Calculated properties

When hcp Ru (P6$_{3}$/mmc) (-2.4% biaxial strain in the (11-20) plane) is calculated with EAM (force field) (remark: without LO-TO splitting), the highest Γ-point phonon frequency is 285 cm^-1.